Computed values

| crystal | case | functional | remark | result |
|---|---|---|---|---|
| an extra Ag atom in amorphous sp²-bonded BN | Fermi level at mid-gap | r²SCAN | not checked against measurements; the glass is a bond-switching model; the cell was lower at charge 0, which isn't counted | preferred charge state 1 e |
| a-InGaZnO (In:Ga:Zn = 2:3:1) | Ga atom (bonded to 4 O at 1.80 to 1.86 Å) (the higher in coupling of 2 such), defect-free quenched configuration #7 | r²SCAN with semicore states | such values missed their lab check; a learned potential made the glass | ⁷¹Ga quadrupolar coupling constant C_Q 20.1 MHz |